Calculations on the reaction SiF3CH3* → CH3* + SiF3* on Si-terminated MnP-type RhSi(011) (axes b < a < c) with r²SCAN+rVV10//rev-vdW-DF2 (remark: not checked against measurements) yield a surface reaction energy ΔE, each adsorbate in its own cell of -0.93 eV.

Calculations on an O atom (bonded to 1 Ga and 2 Zn; 3.15 Å from the defect) at an O vacancy (charge 0; the missing O was bonded to 1 Ga and 2 Zn; nearest metals Zn at 1.3 Å, Ga at 1.8 Å, Zn at 2.8 Å, Ga at 3.0 Å and Zn at 3.1 Å) in amorphous Ga-Zn mixed oxide with a molar Ga-to-Zn ratio of 2:1 with r²SCAN (remark: such values missed their lab check; a learned potential made the glass; includes a lasting rearrangement of the glass) yield a ¹⁷O quadrupole coupling constant (C_Q) of -4.33 MHz and a η (EFG) of 0.77.